Calculated properties

a-InGaZnO4, Ga atom (with a share of the trapped electrons; neighbours O at 1.83, 1.86 and 1.87 Å; nearest metal In at 2.75 Å; 1.43 Å from the defect) at an O vacancy holding one H (charge -1; as H on metal; the missing O was bonded to 1 In, 1 Ga and 1 Zn; nearest metals Ga at 1.4 Å, In at 1.7 Å, Zn at 2.2 Å, Zn at 3.3 Å and In at 3.5 Å) by DFT-r2SCAN (remark: such values missed their lab check; a learned potential made the glass; metals trap two of the electrons, and in HSE06 such forms are almost never as stable as charge +1) → gallium-71 quadrupolar coupling C_Q -11.9 MHz, EFG asymmetry parameter η 0.41